Calculated properties

With rev-vdW-DF2, we obtain for N2H4 adsorbed on the Rh(111) surface precovered with 9.9 × 10^14 CO/cm² (A = 1.01 nm²) a shortest interfacial N–Rh bond, adsorbate N to surface Rh of 2.15 Å, a maximum N-H bond length within the adsorbate of 1.04 Å and a N-N bond length of the adsorbed species of 1.46 Å.